Computed values

When a t-ZrO<sub>2</sub> (101) slab in vacuum (P42/nmc, 5 cation layers) (indexed on a 3.6 × 3.6 × 5.2 Å cell, with 4 H2O taken up on each face per 45 Å² cell) is calculated with r2SCAN+rVV10 (remark: not checked against measurements), the mean bond length of OH bound to 3 cations (at the surface) is 2.37 Å, the mean Bader charge of OH bound to 3 cations (at the surface) is -0.72 e, the mean bond length of H2O bound to 1 cation (at the surface) is 2.43 Å and the mean Bader charge of H2O bound to 1 cation (at the surface) is -0.02 e.